{"formula": "cubic YbMgNiH₄", "sg": "P2₁3", "case": "electron transport", "xc": "HSE06 with spin–orbit coupling", "thermopower S with 1e+18 carriers/cm³ at room temperature [uV/K]": -683, "thermopower S with 1e+19 carriers/cm³ at room temperature [uV/K]": -485, "thermopower S with 1e+20 carriers/cm³ at room temperature [uV/K]": -290, "thermopower S with 1e+21 carriers/cm³ at room temperature [uV/K]": -115}
{"formula": "CsMgPO4", "sg": "P21/c", "xc": "r2SCAN", "rms vibrational amplitude of Cs in the a direction at 298 K [Å]": 0.155, "u_rms(Cs) along b at 298 K [Å]": 0.143, "rms thermal displacement of Cs atoms parallel to c at 298 K [Å]": 0.151, "rms vibrational amplitude of Mg in the a direction at 298 K [Å]": 0.101, "u_rms(Mg) along b at 298 K [Å]": 0.108, "rms thermal displacement of Mg atoms parallel to c at 298 K [Å]": 0.106}